First-principles data

Q: What does r²SCAN give for an O atom (bonded to 1 In, 1 Ga and 1 Zn; 3.43 Å from the defect) at an O vacancy holding one H (charge +1; as H on metal; the missing O was bonded to 1 In, 1 Ga and 2 Zn; nearest metals Ga at 1.9 Å, Zn at 2.0 Å, In at 2.1 Å, Zn at 2.6 Å and Ga at 3.5 Å) in melt-quenched amorphous InGaZnO₄ (quench rate 270 K/ps) (remark: not checked against measurements; a learned potential made the glass; without the cell's charged background, about 0.2 eV higher per unit of positive charge; with the core hole its sign may differ)?
A: The initial-state O 1s binding energy relative to the average for oxygen in the defect-free film is -0.28 eV and the O 1s binding energy shift in the initial-state approximation, relative to the same atom without the defect is -0.03 eV.